When an O vacancy with added 2 F near the interface of amorphous Al2O3 on SnO(001) (z = 2.7 Å into SnO, with z = 0 at interface 1) is calculated with HSE06+D3(BJ) (remark: one site in one model; shallow levels aren't counted; its depth differs with its charge), the equilibrium defect charge state across the full band gap of SnO is 0.00 e.